Simulation summary

With RPBE, we obtain for Cl replacing Al at the Σ5 (310) symmetric tilt boundary about [001] in the θ phase CuAl₂ (area per solute atom of 0.91 nm²) (remark: not checked against measurements) a solute segregation energy to the energetically preferred site from a substitutional site in bulk CuAl₂ (negative if bound) of -1.19 eV.
With HSE06 (partly with r²SCAN force constants) + T-matrix and Boltzmann transport, we obtain for V_N in GaN (direction-averaged, q = +3, n_def = 1e20 cm⁻³, carrier-phonon scattering not included) (remark: the same calculation in r2SCAN missed its lab check on dopants that give free carriers; the defect's scattering is probably a little low; a lower structure may have been missed; this charge state may not be the stable one) a decrease in the lattice contribution to the thermal conductivity at room temperature of 60 % and a thermal resistivity increment ΔW (300 K) of 6.2 m K/kW.
Calculations on C replacing N at the 180° (21-30) DW in wurtzite-phase AlN (IDB* inversion domain boundary, kinks every 2½ unit cells, wall step by motion of these kinks, defect charge -1, 1 defect per 82 Å² of wall) with PBEsol on r²SCAN+rVV10 geometries (remark: not checked against measurements; uncorrected for its images' field, which can attract the wall) yield an energy of attraction between the defect and the domain wall (negative if they repel) of 0.008 eV and an absolute domain-to-domain energy difference of the defect of 0.000 eV.
With r²SCAN on r²SCAN+rVV10 geometries, we obtain for a surface Si atom (bonded to O and 2 Si, and to F of the adsorbate; 1.5 Å below the adsorbate-free surface's top heavy atom) beside reacted SF6 (split into F4S (with no bond to the surface) and 2 × F (on Si)) on Si(100)-(2×1) slab with one OH at the same end of every dimer in a row and one H at the opposite end (θ = 0.85 nm⁻²) (remark: other products may be lower) a Si Bader charge (ground state) of 1.57 e and a Bader atomic charge q(Si) in the core-hole final state, hole charge counted of 0.86 e.
Calculations on the initial uptake of MoCl5 after the inhibitor CF3COOH (100 Pa; a layer with a one-molecule gap in each cell wherever it stays) on bare Mo(110) versus amorphous Si3N4 with 4.3 NH2 and 4.3 NH per nm² (precursor at 10 Pa) with transition-state theory on r²SCAN+rVV10 (no better than guessing on published processes) (remark: this method missed its lab check on sticking probabilities; first steps on ideal surfaces, not a film's selectivity; one patch of a glass that a learned potential made; the slab has a lower form; this approach missed its lab check on selectivity; uptake on Mo(110) is rough; uptake on Si3N4 is rough) yield a log10[uptake rate on Mo(110) / uptake rate on Si₃N₄] at 250 °C of 6.7.
With r²SCAN+rVV10, we obtain for a stack of MoSe2, WSe2 and WSe2 (bottom to top) in AbA BcB CbC stacking (sites labeled bottom to top, uppercase for anions and lowercase for cations, strained to the same lattice parameter) (remark: not checked against measurements) an interlayer distance between the facing atomic planes of layers 1 and 2 from the bottom of 3.269 Å and an interlayer distance between the facing atomic planes of layers 2 and 3 from the bottom of 3.265 Å.
Calculations on Nb₅Sr₂O₉ (space group P4/mmm) (relaxed using the r2SCAN functional) with DFT-HSE06 yield a ρλ along the a axis at constant λ of 22.4 ×10⁻¹⁶ Ω m², a ρ₀λ product along c (constant mean free path approximation) of 240 ×10⁻¹⁶ Ω m² and a constant-mean-free-path ρλ (harmonic mean over the three principal axes) of 32.1 ×10⁻¹⁶ Ω m².
Calculations on the gas-phase dissociative electron attachment e⁻ + MnI(CO)3 → MnI(CO)2⁻ + CO with ωB97M-V//ωB97X-D3(BJ) (remark: not checked against measurements; the double hybrid and the other functionals disagree; a ground state's spin is unsure; spin-contaminated) yield a thermodynamic threshold energy at 0 K of -1.18 eV.
Calculations on dichlorobis(cyclopentadienyl)hafnium adsorbed on a full inhibitor layer of acetylacetone (enol) (bound by Hacac → C5H7O2* + ½ H2; 2.5 per nm²), less one molecule per cell, on Ru (0001), bare (slab cell with a surface area of 1.57 nm²) with r²SCAN+rVV10 yield a shortest distance from the molecule's Cl to the surface's Ru of 2.57 Å, a Hf height of the precursor above the pristine layer's top heavy atom of 1.8 Å and an adsorbate net charge from Bader analysis of -0.02 e.
Calculations on monoclinic (P21/c) Hf0.5Zr0.5O2 with Ga on 12.5% of the cation sites and compensating vacancies on 3.12% of the O sites (clamped to the polar phase's (111) plane at -2% biaxial strain, in its own lowest orientation, one quasi-random Hf14Zr14Ga4O62 cell) with r²SCAN+rVV10 (remark: the monoclinic phase is strongly distorted) yield a mass density of 7.680 g/cm^3 and an effective frequency of the polar lattice vibrations of 320 1/cm.
Calculations on the aqueous cleavage of the Si-Si bond of Si(SiH3)2(OH)-SiH3 (a cluster model of silicon) by water (3 further explicit waters, in pure water, an alternative to the lowest path found, direct path with no adduct) with PBE0-D3(BJ)/SMD//B3LYP-D4 (remark: this method missed its lab check) yield an activation free energy at 25 °C (largest rise from the reactants or any earlier minimum) of 108.6 kJ mol⁻¹.
Calculations on a free pair of neutral titanium and rhodium atoms (head-on impact, CM-frame energies, lowest electronic state obtained) with scalar-relativistic MP2 (remark: not checked against measurements) yield a minimum approach distance at an energy of 100 eV of 1.000 Å, a minimum approach distance at an energy of 300 eV of 0.798 Å, a minimum approach distance at an energy of 1000 eV of 0.591 Å and a minimum approach distance at an energy of 3000 eV of 0.4071 Å.
Calculations on a 5-atom Mg cluster on monolayer WSe2 (lowest flat-lying form) with r²SCAN+rVV10 yield a shortest intracluster Mg–Mg distance of 3.02 Å, a shortest bond length to surface Se of 2.94 Å, a Q_Bader of the cluster of 2.34 e, a total Hirshfeld spin moment of the cluster of 0.0 μB and an adhesion energy from a single-point free-cluster reference at the supported geometry (positive if bound) of 2.25 eV.
Calculations on one Se atom on ML h-BN (freestanding, no defects) with RPBE-D3(0) on r²SCAN+rVV10 geometries (remark: r2SCAN+rVV10 missed the one such barrier measured; bonds of the sheet break open; partly strain, at r2SCAN+rVV10's lattice constant) yield a transition-state energy E_TS for penetration (isolated-atom reference) of 6.63 eV.
With PBE0-D3(BJ)//ωB97X-D3(BJ), we obtain for the gas-phase dissociative electron attachment e⁻ + Si(OMe)3(OCH2CF3) → Si(OMe)2(OCH2CF3) + OCH3⁻ (remark: not checked against measurements) a thermodynamic threshold energy at 0 K of 3.67 eV.
With r²SCAN on r²SCAN+rVV10 geometries, we obtain for a surface Zr atom (bonded to 6 O, and to O of the adsorbate; 1.4 Å below the adsorbate-free surface's top heavy atom; one of 3 alike) beside intact adsorbed Mo(CO)6 on clean monoclinic ZrO₂(-111) surface (θ = 0.75 nm⁻²) a Zr Bader charge (ground state) of 2.65 e and a highest minus lowest initial-state Zr 3d5/2 core-level shift (CLS) among like atoms of 0.11 eV.
Calculations on the band of the C-C stretch of CH2 bonded to C and Si (mixed with the C-C stretch of CH3 bonded to C; skeletal bend at Si bonded to C and three O; the higher in wavenumber of 2 such; one mode per cell) at the reacting site after the step O-H* + Si(nPr)(OMe)3 → O-Si(nPr)(OMe)2* + MeOH on SiO₂(101) (α-cristobalite, 4.9 single silanols/nm²) (A_cell = 1.6 nm²) with DFT-PBEsol (remark: such values missed their lab check in r2SCAN+rVV10; the product may have lower forms) yield a harmonic normal-mode frequency of 1071 1/cm.
Calculations on an O atom (bonded to 4 Al at 1.92 to 1.98 Å; 3.5 Å into the amorphous Al2O3 from the interface) in a stack of amorphous Al2O3 on β-Ga2O3(-201) with r²SCAN ΔSCF on HSE06 geometries (remark: atoms' shifts narrowly missed their lab check; one small model of the interface; the glass has partly ordered; includes this model's interface dipole) yield an O 1s binding energy shift with respect to the average peak position within the β-Ga₂O₃ of -0.47 eV.
Calculations on a freestanding polar orthorhombic (Pmn2_1) HfO₂ (011) slab with 5 cation layers (indexed on a 3.4 × 5.1 × 3.8 Å cell, with 2 H2O taken up on each face per 43 Å² cell, faces named by its polarization as cut) with r²SCAN+rVV10 (remark: not checked against measurements; the film left that phase as it relaxed, and what it became depends on the search) yield an avg. cation Bader charge, cation layer no. 1 from positive polar face of 2.66 e, an avg. cation Bader charge, cation layer no. 2 from positive polar face of 2.66 e, an avg. cation Bader charge, cation layer no. 3 from positive polar face of 2.66 e, an avg. cation Bader charge, cation layer no. 4 from positive polar face of 2.66 e and an avg. cation Bader charge, cation layer no. 5 from positive polar face of 2.65 e.
With rev-vdW-DF2, we obtain for dissociation of adsorbed SiH₃F into adsorbed SiH₃ and an adsorbed F atom on Si-terminated IrSi(011) (axes b < a < c) (remark: it probably has a faster way to split) a F–Si distance in the transition state, breaking bond of 1.84 Å, an imaginary frequency of the transition state (magnitude, rigid slab) of 256 1/cm, a net atomic Bader charges summed over the adsorbate in the transition state of -0.26 e and a zero-point energy correction to the forward activation energy of -0.02 eV.
Calculations on a surface N atom (bonded to 2 H and Si, and to Hf of the adsorbate; donating an H bond to N; level with the adsorbate-free surface's top heavy atom; one of 2 alike) beside the adsorbed product of the step Hf-N-H* + WF6 → Hf-N-WF5* + HF (earlier: HfCl4 binds at N-H and loses Cl as HCl, then NH3 replaces the grafted group's Cl with NH2, releasing HCl (three times)) on (0001) face of beta-Si₃N₄ bearing 6.0 NH₂ and 6.0 NH species per square nanometre (θ = 0.67 nm⁻²) with r²SCAN ΔSCF on r²SCAN+rVV10 geometries (remark: its lab check passed, but had no case like this; the product may have lower forms) yield a N 1s core-level binding energy (CLBE, from the surface's pre-adsorption vacuum level, aligned to one measured peak) of 402.61 eV, a N 1s BE shift from the substrate signal of 2.19 eV, a N 1s initial-state shift vs. the substrate line of 1.50 eV and a N 1s core-level shift from the substrate line (final-state part only) of 0.69 eV.
Calculations on C36 TiCr2 (space group P63/mmc) (r2SCAN structure) with HSE06 + Boltzmann transport with a constant mean free path (remark: the same calculation in r2SCAN missed its lab check; the mean Hall coefficient's sign depends on the scattering that is assumed) yield a normal Hall coefficient at 295 K (low field along a, negative for n-type conduction) of -2.23 ×10⁻¹⁰ m³/C, a 295 K low-field ordinary Hall coefficient (B along c, electrons negative, holes positive) of 3.61 ×10⁻¹⁰ m³/C and a directional mean of the ordinary Hall coefficient for ω_cτ ≪ 1 at 295 K (R_H < 0 for electrons) of -0.279 ×10⁻¹⁰ m³/C.
With rev-vdW-DF2//r²SCAN+rVV10, we obtain for (dimethylamino)dimethyl(3,3,3-trifluoropropyl)silane adsorbed on Mo (110), bare (slab cell with a surface area of 1.12 nm²) (remark: this method missed its lab check on desorption) an adsorption energy of the intact molecule, negative when bound of -1.21 eV.
With HSE06 on r²SCAN+rVV10 geometries, we obtain for cubic rocksalt (B1) ZnO with 25% strontium substitution on the cation sublattice (zero stress, one Zn₃₆Sr₁₂O₄₈ special quasirandom structure (SQS)) (remark: not checked against measurements) a valence band top measured from that of the wurtzite phase, using anion alignment of 0.13 eV and a LUMO level relative to the wurtzite phase's LUMO, aligned at the anions of 0.25 eV.
Calculations on the aqueous cleavage of the B-F bond of [B(OH)F2-F]⁻ by acid hydrolysis with H3O⁺ (3 further explicit waters, etchant at 1 mol/L, dissociative path) with DLPNO-CCSD(T)/CBS//B3LYP-D4 plus ωB97M-V/SMD solvation (remark: this method missed its lab check; rough, as its top isn't a saddle) yield an activation free energy at 25 °C (largest rise from the reactants or any earlier minimum) of 72.6 kJ mol⁻¹ and a log10 of the Eyring rate constant per bond (s⁻¹) at 25 °C and 1 M etchant of 0.1.
Calculations on an H atom (of a hydroxyl; nearest O at 0.971 and 2.39 Å; its O has Zn at 2.05 Å (which has 4 O), Zn at 2.09 Å (5 O), In at 2.28 Å (6 O)) at interstitial H (charge +1; as a hydroxyl; nearest metals Zn at 2.3 Å, Zn at 2.3 Å, Zn at 2.5 Å, In at 2.6 Å and Ga at 2.9 Å) in InGaZnO₄ in the amorphous state with LAK on r²SCAN geometries (remark: such values missed their lab check, which had only other elements; a learned potential made the glass) yield a C_Q(²H) of 0.287 MHz and an electric field gradient asymmetry parameter of 0.02.
With vdW-DF2, we obtain for HF adsorbed on the bare (100) facet of Cu (molecularly adsorbed at 0.99 per nm²) (remark: the same calculation in r2SCAN+rVV10 missed its lab check) an adsorption energy (negative if bound) of -0.16 eV.
Calculations on the reaction Si-N + NH3 → Si-NH2 + H-N of one molecule with one Si-N bond in Si₂N₂O in the amorphous state (one representative 1.69 Å bond, attacked Si coordinated by 1 O and 3 N, leaving N by 3 Si at 90° and 156° to that bond) with PBE0-D3(BJ) on r²SCAN+rVV10 geometries (remark: a learned potential made the glass; the attacked bond doesn't fully break) yield a computed Γ-point band gap of the product supercell of 4.96 eV.
With RPBE on r²SCAN geometries, we obtain for vacancy-assisted ruthenium migration in Nb (space group Im-3m) (Nb-site substitutional–vacancy pair, vacancy also on the Nb site) (remark: the same calculation in r2SCAN missed its lab check on differences between solutes) a diffusion activation energy at the equilibrium vacancy concentration of 4.00 eV and an E_a for diffusion at constant c_v of 1.39 eV.
Calculations on the fourth intermediate in the aqueous cleavage of the Ti-O bond of Ti(OH)3-OTi(OH)3 (a cluster model of TiO2) by H2O2 (keeping its O-O bond) (3 further explicit waters, etchant at 1 mol/L, a path on which the metal first binds the new group; at this point: with the bond whole and a new group other than water on the metal) with ωB97M-V/SMD//B3LYP-D4 yield a Ti-O Wiberg bond order (bond to the leaving group) of 0.37, an IAO atomic charge at the Ti centre of 1.43 e and an intrinsic atomic orbital (IAO) charge of the departing oxygen of -0.81 e.
Calculations on the reaction H* + H* → H2(g) (recombinative desorption) at neighbouring atoms of two dimers in one row (Ge-H and Ge-H) on H-covered Si₀.₅Ge₀.₅(001)-2×1, coherently strained to Si (−2.0% in-plane strain) (lateral cell area of 2.36 nm²) with r²SCAN+rVV10 (remark: not checked against measurements; one random arrangement of the alloy) yield a net reaction energy to the desorbed, separated products of 1.75 eV, an energy of reaction to the adsorbed products (desorption not included) of 1.71 eV and an E_des (product) of 0.05 eV.
With r²SCAN+rVV10, we obtain for a 6-atom Ni cluster on TiN(111), with a full layer of O in the places of the next N (lowest heaped or upright form) (remark: an idealized termination) a shortest intracluster Ni–Ni distance of 2.22 Å, a shortest bond length to surface O of 1.88 Å, a Q_Bader of the cluster of 1.62 e, a total Hirshfeld spin moment of the cluster of 5.7 μB and an adhesion energy from a single-point free-cluster reference at the supported geometry (positive if bound) of 5.75 eV.